Calculated properties

Calculations on the (11-20) face of indium scandium oxide InScO3 (No. 194) (thickness t = 5.1 Å) with DFT-PBEsol yield an electron affinity (EA) of 3.4 eV.

Calculations on Si-site Rh in manganese silicide Mn3Si (No. 225) (with 25% rhodium) with r2SCAN+rVV10 (remark: doubtful: the cells may be in different spin or electronic states, so their differences needn't come from the stated change) yield an electronic DOS in a window of about ±0.4 eV centered on the Fermi energy of 0.516 states/eV per atom, a spin polarization near EF of -21.36 %, a M_tot per cell of 37.87 μ_B and a maximum site-projected spin moment of 3.603 μ_B.

With HSE12, we obtain for the iridium tin sulfide IrSnS4 (No. 12) a calculated band gap of 0.0 eV.

Calculations on the iron nickel boride Fe2NiB2 (No. 71) with DFT (r2SCAN) yield a net spin moment of 0.9 μB/atom.

Calculations on TaRu3IrCo3 (P-4m2) with DFT (r2SCAN) yield an electronic DOS in a window of about ±0.4 eV centered on the Fermi energy of 1.101 states/eV per atom.

Calculations on the (100) face of SrHfIr2Al intermetallic (No. 119) (thickness t = 12.7 Å) with HLE17 yield an electronic DOS in a window of about ±0.2 eV centered on the Fermi energy of 0.540 states/eV per atom.

With hybrid DFT (HSE06), we obtain for a neutral P-site vacancy in potassium sodium copper phosphide KNa2Cu3P2 (No. 166) (32-atom host supercell, chemical potentials taken from the elemental phases) (remark: doubtful: it includes the strain energy of another functional's geometry) a formation enthalpy of 3.3 eV.

With MS-B86bl, we obtain for a neutral C-site vacancy (site 4 of 4) in hafnium zirconium carbide Hf4Zr3C7 (No. 166) (cell size N_atoms = 42) an electronic DOS in a window of about ±0.4 eV centered on the Fermi energy of 0.153 states/eV per atom.

Calculations on the (110) face of Ba3Pb5 intermetallic (No. 63) (thickness t = 14.0 Å) with DFT (r2SCAN) yield a γ_surf of 0.4 J m⁻².

Calculations on Sc5In2Al intermetallic (No. 139) with hybrid DFT (HSE06) (remark: doubtful: it includes the strain energy of another functional's geometry) yield an E_form of -0.4 eV per atom.

With PET-OMat-S (machine-learned potential), we obtain for the (001) face of Ta3WMo8 intermetallic (No. 71) (thickness t = 4.8 Å) (remark: doubtful: the cell isn't fully relaxed) a γ_surf of 3.3 J m⁻².

With MACE-MPA-0 (machine-learned potential), we obtain for Mn2Ge (I4/mmm) an E_form of -0.1 eV per atom.

Calculations on Mg substituting for Cu in AgCuS (Cmcm) (25% Mg) with DFT (r2SCAN) yield a calculated energy of the lowest unoccupied state relative to the highest occupied state of 0.000 eV.

With hybrid DFT (HSE06), we obtain for the (0001) face of Ba6Sr8Ca intermetallic (No. 148) (thickness t = 8.5 Å) a calculated band gap of 0.0 eV.

Calculations on a neutral Cu-site vacancy in RuCo2CuAl4 intermetallic (No. 166) (cell size N_atoms = 32) with optPBE-vdW yield an electronic DOS in a window of about ±0.4 eV centered on the Fermi energy of 0.558 states/eV per atom.

With hybrid DFT (HSE06), we obtain for the iron aluminum germanide Fe3AlGe (No. 166) an electronic DOS in a window of about ±0.2 eV centered on the Fermi energy of 0.274 states/eV per atom, a spin polarization near EF of 1.96 % and a maximum site-projected spin moment of 2.675 μ_B.

Calculations on a neutral H-site vacancy in CoC6N6H3 (No. 162) (cell size N_atoms = 32) with r2SCAN+rVV10 yield a M_tot per cell of 1 μ_B and a maximum site-projected spin moment of 0.227 μ_B.

Calculations on the strontium tungsten oxide SrWO4 (No. 36) with hybrid DFT (HSE06) yield a calculated band gap of 3.6 eV.

With DFT (r2SCAN), we obtain for NaZn7O8 (P-4m2) (far pair) a minimum Na–Na separation of 4.583 Å.

Calculations on the (100) surface of HfTaAu (P4/nmm) (6.9 Å film) with DFT (r2SCAN) yield an electronic DOS in a window of about ±0.2 eV centered on the Fermi energy of 0.991 states/eV per atom.

With vdW-DF2, we obtain for B4P2AsSb (R3m) a reciprocal of the direction-averaged inverse hole effective mass of 0.324 m_e.

Calculations on Hf4C3O (Cmmm) with DFT (r2SCAN) yield an electronic DOS in a window of about ±0.4 eV centered on the Fermi energy of 0.215 states/eV per atom.

With v2-sregTM, we obtain for neutral Nb on the Sn site in TiNbSn4 intermetallic (No. 140) (cell size N_atoms = 24) an electronic DOS in a window of about ±0.4 eV centered on the Fermi energy of 0.643 states/eV per atom.

With HISS, we obtain for Hg-site Zn (next to 1 S, 1 Se and 2 Te) in ordered HgS0.25Se0.5Te0.25 (No. 1) (substitution level 1/16) a calculated widest band gap in the vicinity of the Fermi level of 0.346 eV and a calculated energy of the lowest unoccupied state relative to the highest occupied state of 0.346 eV.

With DFT-PBEsol, we obtain for AlCuSSe (No. 9) a vt (polycrystal) of 2.769 km/s and a θD from the mean sound velocity of 342.7 K.

Calculations on HfTi2Te3 (P-62c) with r2SCAN+rVV10+SOC yield a volume of 22 A^3/atom.

Calculations on a neutral B interstitial in HfCoAl2 intermetallic (No. 123) (cell size N_atoms = 32) with r2SCAN+rVV10 (remark: doubtful) yield a spin polarization near EF of -9.78 % and a M_tot per cell of 5.628 μ_B.

Calculations on Pb2BiLa3Sn2O12 (No. 146) with DFT-PBEsol yield a volume of 16 A^3/atom.

With BEEF-vdW, we obtain for a neutral Pd-on-Mg antisite in MgPd2Ga (Fm-3m) (32-atom cell) an electronic DOS in a window of about ±0.4 eV centered on the Fermi energy of 0.416 states/eV per atom.

With DFT (r2SCAN), we obtain for PbKF2Br (No. 63) a volume of 23 A^3/atom.

Calculations on B-site Be (site 2 of 2) in Ba5B4O10F2 (No. 15) (substitution level 1/8) with DFT-PBEsol yield a calculated widest band gap in the vicinity of the Fermi level of 3.915 eV and a calculated energy of the lowest unoccupied state relative to the highest occupied state of 0.775 eV.

With DFT (r2SCAN), we obtain for the (100) face of CaMgCu intermetallic (No. 57) (thickness t = 17.1 Å) an electronic DOS in a window of about ±0.2 eV centered on the Fermi energy of 0.553 states/eV per atom.